Ba4La3YTe8 in R-3m by r²SCAN+rVV10 => 5s-projected electron count per Te site in the occupied bands 1.7, occupied Te 5s band center relative to the Fermi level -11.99 eV, 5p-projected electron count per Te site in the occupied bands 4.9, occupied Te 5p band center relative to the Fermi level -3.72 eV
Pd6PtIn2 in Fmmm by r2SCAN => 4d-projected electron count per Pd site in the occupied bands 9.3, occupied Pd 4d band center relative to the Fermi level -2.59 eV, 5d-projected electron count per Pt site in the occupied bands 9.1, occupied Pt 5d band center relative to the Fermi level -2.75 eV, 5s-projected electron count per In site in the occupied bands 1.0, occupied In 5s band center relative to the Fermi level -6.55 eV
VMo2 in Cmcm by r2SCAN => 3d-projected electron count per V site in the occupied bands 3.8, occupied V 3d band center relative to the Fermi level -1.68 eV, 4d-projected electron count per Mo site in the occupied bands 5.3, occupied Mo 4d band center relative to the Fermi level -2.56 eV
TiCuSn4 in P4/mcc by r2SCAN => 5p-projected electron count per Sn site in the occupied bands 2.6, occupied Sn 5p band center relative to the Fermi level -3.26 eV
RhGeSe in P21 by r2SCAN => 4s-projected electron count per Ge site in the occupied bands 1.5, occupied Ge 4s band centre relative to the VBM -8.21 eV, 4p-projected electron count per Ge site in the occupied bands 2.4, occupied Ge 4p band centre relative to the VBM -3.11 eV, 4d-projected electron count per Rh site in the occupied bands 8.2, occupied Rh 4d band centre relative to the VBM -2.88 eV
Y2ZrAs3 in I4/mmm by r2SCAN => 4d-projected electron count per Y site in the occupied bands 2.1, 4d-projected electron count per Zr site in the occupied bands 2.8, occupied Zr 4d band center relative to the Fermi level -3.11 eV, 4s-projected electron count per As site in the occupied bands 1.5, occupied As 4s band center relative to the Fermi level -11.25 eV, 4p-projected electron count per As site in the occupied bands 3.9
ThRe4P2 in Cmmm by r2SCAN => 6d-projected electron count per Th site in the occupied bands 2.8, occupied Th 6d band center relative to the Fermi level -3.82 eV, 5f-projected electron count per Th site in the occupied bands 0.7, occupied Th 5f band center relative to the Fermi level -2.13 eV, 5d-projected electron count per Re site in the occupied bands 5.9, occupied Re 5d band center relative to the Fermi level -3.41 eV
Y6NiBr10 in P-1 by r²SCAN+rVV10 => 4d-projected electron count per Y site in the occupied bands 1.9, occupied Y 4d band centre relative to the VBM -2.85 eV, 3d-projected electron count per Ni site in the occupied bands 8.6, occupied Ni 3d band centre relative to the VBM -2.41 eV, 4p-projected electron count per Br site in the occupied bands 5.4, occupied Br 4p band centre relative to the VBM -4.99 eV
Tm4Zn5Ge6 in Cmc21 by r2SCAN => 5d-projected electron count per Tm site in the occupied bands 2.3, occupied Tm 5d band center relative to the Fermi level -3.32 eV, 3d-projected electron count per Zn site in the occupied bands 9.9, occupied Zn 3d band center relative to the Fermi level -8.12 eV, 4s-projected electron count per Ge site in the occupied bands 1.5, occupied Ge 4s band center relative to the Fermi level -9.31 eV
double perovskite Ca2TiSiO6 by r2SCAN => 3d-projected electron count per Ti site in the occupied bands 2.1, occupied Ti 3d band centre relative to the VBM -4.01 eV, 3p-projected electron count per Si site in the occupied bands 0.8, occupied Si 3p band centre relative to the VBM -5.47 eV, 2p-projected electron count per O site in the occupied bands 5.1, occupied O 2p band centre relative to the VBM -2.95 eV
CuPO3 in C2/m by r2SCAN => 3d-projected electron count per Cu site in the occupied bands 9.7, occupied Cu 3d band centre relative to the VBM -1.14 eV, 3p-projected electron count per P site in the occupied bands 1.1, occupied P 3p band centre relative to the VBM -8.57 eV, 2p-projected electron count per O site in the occupied bands 4.8, occupied O 2p band centre relative to the VBM -6.32 eV
Ga2Ti5N3 in R-3m by r2SCAN => 2p-projected electron count per N site in the occupied bands 4.1, occupied N 2p band center relative to the Fermi level -5.64 eV
V2P in P-62m by r2SCAN => 3d-projected electron count per V site in the occupied bands 4.1, occupied V 3d band center relative to the Fermi level -2.12 eV, 3p-projected electron count per P site in the occupied bands 3.7, occupied P 3p band center relative to the Fermi level -5.11 eV
BaAg2SnSe2S2 in C2 by r²SCAN+rVV10 => 4d-projected electron count per Ag site in the occupied bands 9.8, occupied Ag 4d band centre relative to the VBM -4.24 eV, 5p-projected electron count per Ba site in the occupied bands 6.0, occupied Ba 5p band centre relative to the VBM -13.61 eV, 5s-projected electron count per Sn site in the occupied bands 1.2, occupied Sn 5s band centre relative to the VBM -9.40 eV
Cu8As2P in Immm by r2SCAN => 3p-projected electron count per P site in the occupied bands 4.2, occupied P 3p band center relative to the Fermi level -5.14 eV
YCu4Ge2 in P42/mnm by r2SCAN => 4d-projected electron count per Y site in the occupied bands 2.3, occupied Y 4d band center relative to the Fermi level -2.74 eV, 3d-projected electron count per Cu site in the occupied bands 9.7, occupied Cu 3d band center relative to the Fermi level -3.26 eV, 4s-projected electron count per Ge site in the occupied bands 1.4, occupied Ge 4s band center relative to the Fermi level -9.14 eV
AgTeSe in P1 by r²SCAN+rVV10 => 4p-projected electron count per Se site in the occupied bands 4.6, occupied Se 4p band centre relative to the VBM -2.80 eV
RbV2AsO8 in P-3 by r2SCAN => 4p-projected electron count per Rb site in the occupied bands 6.0, occupied Rb 4p band centre relative to the VBM -7.82 eV, 3d-projected electron count per V site in the occupied bands 2.9, occupied V 3d band centre relative to the VBM -2.86 eV, 4s-projected electron count per As site in the occupied bands 0.6, occupied As 4s band centre relative to the VBM -9.21 eV
PuBrCl in P3m1 by r²SCAN+rVV10 => 6d-projected electron count per Pu site in the occupied bands 1.7, 5f-projected electron count per Pu site in the occupied bands 5.7, occupied Pu 5f band center relative to the Fermi level -1.17 eV, 4p-projected electron count per Br site in the occupied bands 5.1, occupied Br 4p band center relative to the Fermi level -4.78 eV, 3p-projected electron count per Cl site in the occupied bands 5.2
KThCl5 in C2/c by r²SCAN+rVV10 => 3p-projected electron count per K site in the occupied bands 6.0, occupied K 3p band centre relative to the VBM -11.17 eV, 6d-projected electron count per Th site in the occupied bands 2.0, 5f-projected electron count per Th site in the occupied bands 0.6, occupied Th 5f band centre relative to the VBM -0.80 eV, 3p-projected electron count per Cl site in the occupied bands 5.4
K2PtPaO6 in Fm-3m by r2SCAN => 3p-projected electron count per K site in the occupied bands 6.0, occupied K 3p band center relative to the Fermi level -11.88 eV, 5d-projected electron count per Pt site in the occupied bands 7.3, occupied Pt 5d band center relative to the Fermi level -4.27 eV, 6d-projected electron count per Pa site in the occupied bands 1.8, occupied Pa 6d band center relative to the Fermi level -3.34 eV
Pd3Au2Ga in Cmmm by r2SCAN => 4d-projected electron count per Pd site in the occupied bands 9.4, occupied Pd 4d band center relative to the Fermi level -2.82 eV, 5d-projected electron count per Au site in the occupied bands 9.7, occupied Au 5d band center relative to the Fermi level -4.14 eV, 4s-projected electron count per Ga site in the occupied bands 1.2, occupied Ga 4s band center relative to the Fermi level -7.21 eV
Cu2GeTeS2 in Imm2 by r2SCAN => 3d-projected electron count per Cu site in the occupied bands 9.7, occupied Cu 3d band centre relative to the VBM -2.35 eV, 4s-projected electron count per Ge site in the occupied bands 1.4, occupied Ge 4s band centre relative to the VBM -10.48 eV, 4p-projected electron count per Ge site in the occupied bands 2.3, 5s-projected electron count per Te site in the occupied bands 1.8
La8P3NTe4 in R-3m by r²SCAN+rVV10 => 5d-projected electron count per La site in the occupied bands 2.0, occupied La 5d band center relative to the Fermi level -2.81 eV, 4f-projected electron count per La site in the occupied bands 0.2, occupied La 4f band center relative to the Fermi level -2.25 eV, 3p-projected electron count per P site in the occupied bands 3.7, occupied P 3p band center relative to the Fermi level -2.59 eV
C18H10CrN2O6 in P-1 by r²SCAN+rVV10 => 2p-projected electron count per C site in the occupied bands 2.5, occupied C 2p band centre relative to the VBM -5.30 eV, 2p-projected electron count per O site in the occupied bands 4.4, occupied O 2p band centre relative to the VBM -5.99 eV
In2PaBr4Cl2 in C2/m by r²SCAN+rVV10 => 4p-projected electron count per Br site in the occupied bands 5.2, occupied Br 4p band centre relative to the VBM -3.63 eV, 3p-projected electron count per Cl site in the occupied bands 5.3, occupied Cl 3p band centre relative to the VBM -4.08 eV
RhSiTe in P21/c by r2SCAN => 4d-projected electron count per Rh site in the occupied bands 8.4, occupied Rh 4d band centre relative to the VBM -2.98 eV, 3p-projected electron count per Si site in the occupied bands 2.5, occupied Si 3p band centre relative to the VBM -3.28 eV, 5s-projected electron count per Te site in the occupied bands 1.8, occupied Te 5s band centre relative to the VBM -11.65 eV
Co(BF4)F in C2/c by r²SCAN+U => 3d-projected electron count per Co site in the occupied bands 7.1, occupied Co 3d band centre relative to the VBM -2.34 eV, 2p-projected electron count per B site in the occupied bands 0.8, occupied B 2p band centre relative to the VBM -7.44 eV, 2p-projected electron count per F site in the occupied bands 5.6, occupied F 2p band centre relative to the VBM -4.79 eV
Ba2Zn3Ge in Fmmm by r2SCAN => 5p-projected electron count per Ba site in the occupied bands 6.0, occupied Ba 5p band center relative to the Fermi level -13.90 eV, 3d-projected electron count per Zn site in the occupied bands 10, occupied Zn 3d band center relative to the Fermi level -7.42 eV, 4s-projected electron count per Ge site in the occupied bands 1.8, occupied Ge 4s band center relative to the Fermi level -8.05 eV
ScFe4Si2 in Pnnm by r2SCAN => 3d-projected electron count per Sc site in the occupied bands 2.0, occupied Sc 3d band center relative to the Fermi level -2.17 eV, 3d-projected electron count per Fe site in the occupied bands 6.8, occupied Fe 3d band center relative to the Fermi level -2.49 eV, 3p-projected electron count per Si site in the occupied bands 3.3, occupied Si 3p band center relative to the Fermi level -3.72 eV
GdSbTe3 in R3m by r²SCAN+rVV10 => 5s-projected electron count per Te site in the occupied bands 1.8, occupied Te 5s band centre relative to the VBM -10.79 eV, 5p-projected electron count per Te site in the occupied bands 4.4, occupied Te 5p band centre relative to the VBM -2.27 eV
C8H8N2O in P-1 by r²SCAN+rVV10 => 2p-projected electron count per C site in the occupied bands 2.7, occupied C 2p band centre relative to the VBM -5.15 eV, 1s-projected electron count per H site in the occupied bands 0.6, occupied H 1s band centre relative to the VBM -5.52 eV, 2p-projected electron count per O site in the occupied bands 4.7, occupied O 2p band centre relative to the VBM -3.34 eV